{"compound": "tetragonal Ga2PAs", "space_group": "P-4m2", "system": "neutral antisite phosphorus on the arsenic sublattice, 32-atom cell, chemical potentials of the pure elements", "method": "PET-OMat-S+D3(BJ) (machine-learned potential)", "E_form [eV]": -0.2}
{"compound": "MgTa2O6", "space_group": "Pmn21", "system": "neutral Mg vacancy, 36-atom cell, from the pure elements", "method": "r²SCAN", "remark": "doubtful: it includes the strain energy of another functional's geometry", "E_form [eV]": 8.8}
{"compound": "InAlPAs", "space_group": "R3m", "system": "neutral P interstitial, under -1.5% of biaxial strain in the (0001) plane (on the ordered crystal's own axes), 28-atom cell, from the pure elements", "method": "vdW-DF-cx", "remark": "doubtful: it includes the strain energy of another functional's geometry", "E_form [eV]": 2.6}
{"compound": "tetragonal Zn2SSe", "space_group": "P-4m2", "system": "neutral zinc vacancy, 32-atom cell, chemical potentials of the pure elements", "method": "PET-OMat-S (machine-learned potential)", "E_form [eV]": 3.5}
{"compound": "KS", "space_group": "P-62m", "system": "neutral S vacancy (site 1 of 2), 36-atom cell, S-rich", "method": "GGA-PBE", "E_form [eV]": 0.9}
{"compound": "rhombohedral AlSc3N4", "space_group": "R-3m", "system": "neutral scandium vacancy (site 1 of 2), 32-atom cell, chemical potentials of the pure elements", "method": "r²SCAN", "E_form [eV]": 10.2}
{"compound": "monoclinic TiBaO3", "space_group": "Pm", "system": "neutral titanium vacancy, 30-atom cell, chemical potentials of the pure elements", "method": "PET-OMat-S+D3(BJ) (machine-learned potential)", "remark": "doubtful", "E_form [eV]": 14.2}
{"compound": "InNb2C MAX phase", "space_group": "P63/mmc", "system": "neutral niobium vacancy, 32-atom cell, chemical potentials of the pure elements", "method": "GGA-PBE", "E_form [eV]": 3.1}
{"compound": "hexagonal Ru3Mn", "space_group": "P63/mmc", "system": "neutral manganese vacancy, supercell of 24 atoms, under manganese-rich conditions", "method": "PET-OMat-S (machine-learned potential)", "E_form [eV]": 2.6}
{"compound": "Si2GeSn", "space_group": "P3m1", "system": "neutral Si vacancy (next to 1 Ge and 3 Sn), 36-atom cell, from the pure elements", "method": "GGA-PBE", "remark": "doubtful", "E_form [eV]": 1.0}
{"compound": "tetragonal AuCsCl3 perovskite", "space_group": "I4/mmm", "system": "neutral oxygen interstitial defect, 30-atom cell, chemical potentials of the pure elements", "method": "GGA-PBE", "remark": "doubtful: it includes the strain energy of another functional's geometry", "E_form [eV]": 1.3}
{"compound": "orthorhombic MoWSi4", "space_group": "Cmme", "system": "neutral antisite molybdenum on the tungsten sublattice, 36-atom cell, chemical potentials of the pure elements", "method": "GGA-PBEsol", "E_form [eV]": -0.5}
{"compound": "monoclinic Ga6PAs2Sb3", "space_group": "Pm", "system": "neutral gallium vacancy (site 4 of 6), 24-atom cell, chemical potentials of the pure elements", "method": "PET-OMat-S (machine-learned potential)", "E_form [eV]": 2.8}
{"compound": "monoclinic Ti4Si3Ge", "space_group": "P2/m", "system": "neutral titanium vacancy (site 2 of 2), 32-atom cell, chemical potentials of the pure elements", "method": "PET-OMat-S (machine-learned potential)", "E_form [eV]": 1.8}
{"compound": "1T-PtSe2", "space_group": "P-3m1", "system": "neutral Pt interstitial, under -1.5% of biaxial strain in the (0001) plane, 27-atom cell, Pt-rich", "method": "MACE-MPA-0 (machine-learned potential)", "remark": "doubtful: it includes the strain energy of another functional's geometry", "E_form [eV]": 2.7}
{"compound": "trigonal MoWS3Te", "space_group": "P3m1", "system": "neutral sulfur vacancy (site 1 of 3), 24-atom cell, chemical potentials of the pure elements", "method": "PBE+D3(BJ)", "E_form [eV]": 3.6}